## CsTiBr3 (P63/mmc), (0001) plane strained biaxially by +1%
PBEsol results
mean density of states in a window of roughly ±0.2 eV centred on EF: 0.543 states/eV per atom
spin polarisation in the vicinity of the Fermi level: 78.02 %
strain-induced change in total energy: 0.347 meV per atom
mean biaxial stress (tension positive): 0.295 GPa

## BiBa2NbO6 (P4/mmm), at the lattice parameters of YBa2NbO6
PBEsol results
mean density of states in a window of roughly ±0.2 eV centred on EF: 0.138 states/eV per atom

## MgLa2WO6 (R-3), +3.6% biaxial strain in the (11-20) plane
LDA results
mean density of states in a window of roughly ±0.2 eV centred on EF: 0.497 states/eV per atom

## PdCuIn (P3m1)
RPBE results
mean density of states in a window of roughly ±0.2 eV centred on EF: 0.368 states/eV per atom
average band velocity magnitude at EF: 8.210 10⁵ m/s

## KTi2CP (P4mm), (110) plane strained biaxially by -2.25%
LDA results
remark: doubtful
mean density of states in a window of roughly ±0.2 eV centred on EF: 0.351 states/eV per atom

## Zn3O2Te (Imm2)
PW91 results
mean density of states in a window of roughly ±0.2 eV centred on EF: 0.105 states/eV per atom

## Li2ScTiRh4 (R-3m)
MS2 results
mean density of states in a window of roughly ±0.2 eV centred on EF: 0.475 states/eV per atom

## La2MnFeO6 (Fm-3m)
PBE results
remark: doubtful
mean density of states in a window of roughly ±0.2 eV centred on EF: 0.478 states/eV per atom
spin polarisation in the vicinity of the Fermi level: -99.85 %
maximum spin magnetic moment on a single atom: 3.460 Bohr magnetons